Computed values

| compound | case | method | remark | desorption energy of the volatile etch product [eV] |
|---|---|---|---|---|
| fluorinated monoclinic ZrO2(-111), with 18.0 F per nm² | reaction ZrH2* + 2 F* → Zr vacancy + ZrH2F2(g) at a top Zr atom (originally bonded to 6 F; already out on the surface, 6.4 Å from its lattice site), in a rebuilt form of the surface, 1.33 nm² cell | HSE06-D3(BJ)//r²SCAN+rVV10 | not checked against measurements; includes a rearrangement of the surface; the surface has many rebuilt forms, and lower ones may exist; the surface is metastable, as it has a lower form | 3.06 |
| (10-10) LaCl3 | reaction La(NMe2)2* + Cl* → La vacancy + LaCl(NMe2)2(g) at a top La atom (originally bonded to 8 Cl), periodic surface cell, 1.96 nm² in area | rev-vdW-DF2//r²SCAN+rVV10 | not checked against measurements | 4.22 |
| amorphous ZrF4 | reaction Zr(NMe2)2* + 2 F* → Zr vacancy + ZrF2(NMe2)2(g) at a top Zr atom (originally bonded to 6 F), 1.39 nm² cell | r²SCAN+rVV10 | not checked against measurements; a state may be metastable; one site of one small amorphous model | 3.39 |
| HfF4(100) with a single HfF4 unit added | reaction Hf(HCOO)4* → Hf(HCOO)4(g) at the added Hf atom (originally bonded to 6 F), periodic surface cell, 1.52 nm² in area | rev-vdW-DF2//r²SCAN+rVV10 | not checked against measurements | 2.87 |
| SnF4(001) | reaction Sn(CH3COO)2* + 2 F* → Sn vacancy + SnF2(CH3COO)2(g) at a top Sn atom (originally bonded to 6 F), 1.65 nm² cell | rev-vdW-DF2//r²SCAN+rVV10 | not checked against measurements | 2.91 |
| (100) HfF4 | reaction Hf(OH)* + 3 F* → Hf vacancy + HfF3(OH)(g) at a top Hf atom (originally bonded to 6 F), periodic surface cell, 1.52 nm² in area | rev-vdW-DF2//r²SCAN+rVV10 | not checked against measurements | 2.99 |
| MnCl2(10-14) | reaction Mn(NMe3)2* + 2 Cl* → Mn vacancy + MnCl2(NMe3)2(g) at a top Mn atom (originally bonded to 5 Cl), 1.58 nm² cell | RPBE//r²SCAN+rVV10 | not checked against measurements; a state may be metastable | -0.28 |
| NiF2(110) | reaction Ni(PMe3)2* + 2 F* → Ni vacancy + NiF2(PMe3)2(g) at a top Ni atom (originally bonded to 5 F), 1.20 nm² cell | r²SCAN+rVV10 | not checked against measurements | 4.59 |
| bare (111) facet of bixbyite-structured Y2O3 | reaction YCl3(CO)* + 3 H* (on O) → Y vacancy holding 3 H + YCl3(CO)(g) at a top Y atom (originally bonded to 5 O), periodic surface cell, 1.94 nm² in area | rev-vdW-DF2//r²SCAN+rVV10 | not checked against measurements; a state may be metastable | 6.24 |
| amorphous HfOF2 | reaction Hf(HCOO)* + 3 F* → Hf vacancy + HfF3(HCOO)(g) at a top Hf atom (originally bonded to 6 F), 1.39 nm² cell | rev-vdW-DF2//r²SCAN+rVV10 | not checked against measurements; one site of one small amorphous model | 2.70 |
| pristine CuO(111) surface | reaction CuCl2(TMEDA)* + 2 H* (on O) → Cu vacancy holding 2 H + CuCl2(TMEDA)(g) (TMEDA = tetramethylethylenediamine) at a top Cu atom (originally bonded to 3 O), periodic surface cell, 1.39 nm² in area | r²SCAN+rVV10 | not checked against measurements; a state may be metastable; another spin state is close in energy; r2SCAN+rVV10 distorts this crystal's cell | 2.83 |
| α-PdCl2(110) | reaction PdI2* → Pd vacancy + PdI2(g) at a top Pd atom (originally bonded to 4 Cl), periodic surface cell, 1.55 nm² in area | rev-vdW-DF2//r²SCAN+rVV10 | not checked against measurements; another spin state is close in energy | 4.61 |
| CoCl2(10-14) with a single CoCl2 unit added | reaction Co(NMe3)2* + 2 Cl* → CoCl2(NMe3)2(g) at the added Co atom (originally bonded to 4 Cl), periodic surface cell, 1.49 nm² in area | RPBE//r²SCAN+rVV10 | not checked against measurements; its electronic state is in doubt | -0.22 |
| β-PbF2 (111) surface | reaction Pb(py)* + 2 F* → Pb vacancy + PbF2(py)(g) (py = pyridine) at a top Pb atom (originally bonded to 7 F), periodic surface cell, 1.35 nm² in area | ωB97M-V//r²SCAN+rVV10 | not checked against measurements; the vacancy's form may be peculiar to r2SCAN+rVV10 | 2.58 |
| GaF3(01-12) at its fivefold site | reaction Ga(OH)3* → Ga vacancy + Ga(OH)3(g) at a top Ga atom (originally bonded to 5 F), 2.01 nm² cell | RPBE//r²SCAN+rVV10 | not checked against measurements | 2.82 |
| bare (111) facet of bixbyite-structured Sc2O3 | reaction Sc(hfac)3* + 3 H* (on O) → Sc vacancy holding 3 H + Sc(hfac)3(g) at a top Sc atom (originally bonded to 5 O), periodic surface cell, 1.67 nm² in area | HSE06-D3(BJ)//r²SCAN+rVV10 | not checked against measurements; a state may be metastable; crowded by its periodic images; the last uptake includes an O atom's return to its site | 5.00 |
| (110) MgF2 | reaction Mg(NH2)* + F* → Mg vacancy + MgF(NH2)(g) at a top Mg atom (originally bonded to 5 F), periodic surface cell, 1.58 nm² in area | rev-vdW-DF2//r²SCAN+rVV10 | not checked against measurements; a state may be metastable | 4.97 |
| LaF3(0001) | reaction La(SCH3)2* + F* → La vacancy + LaF(SCH3)2(g) at a top La atom (originally bonded to 9 F), 1.33 nm² cell | HSE06-D3(BJ)//r²SCAN+rVV10 | not checked against measurements | 6.72 |
| (001) CuCl2 | reaction Cu(PEt3)* + 2 Cl* → Cu vacancy + CuCl2(PEt3)(g) at a top Cu atom (originally bonded to 4 Cl), periodic surface cell, 1.67 nm² in area | rev-vdW-DF2//r²SCAN+rVV10 | not checked against measurements; a lower magnetic state may exist; a state may be metastable; its electronic state is in doubt | 2.48 |
| α-AlF3(01-12) with one added AlF3 unit | reaction Al(THF)2* + 3 F* → AlF3(THF)2(g) at the added Al atom (originally bonded to 5 F), 1.92 nm² cell | ωB97M-V//r²SCAN+rVV10 | not checked against measurements; a state may be metastable | 3.59 |
| fluorine-passivated α-Al2O3(0001) with 10.2 fluorine atoms per nm² | reaction Al(OH)2* + F* → Al vacancy + AlF(OH)2(g) at a top Al atom (originally bonded to 3 F and 3 O), after surface restructuring, in a cell of 1.37 nm² | rev-vdW-DF2//r²SCAN+rVV10 | not checked against measurements; the surface has many rebuilt forms, and lower ones may exist | 5.08 |
| (111) SrF2 | reaction SrBr* + F* → Sr vacancy + SrFBr(g) at a top Sr atom (originally bonded to 7 F), periodic surface cell, 1.29 nm² in area | RPBE//r²SCAN+rVV10 | not checked against measurements | 4.74 |
| (111) BaF2 | reaction Ba(HCOO)* + F* → Ba vacancy + BaF(HCOO)(g) at a top Ba atom (originally bonded to 7 F), periodic surface cell, 1.48 nm² in area | rev-vdW-DF2//r²SCAN+rVV10 | not checked against measurements | 5.03 |
| (10-14) MgCl2 | reaction Mg(dmpe)* + 2 Cl* → Mg vacancy + MgCl2(dmpe)(g) (dmpe = 1,2-bis(dimethylphosphino)ethane) at a top Mg atom (originally bonded to 5 Cl), periodic surface cell, 1.56 nm² in area | rev-vdW-DF2//r²SCAN+rVV10 | not checked against measurements | 3.08 |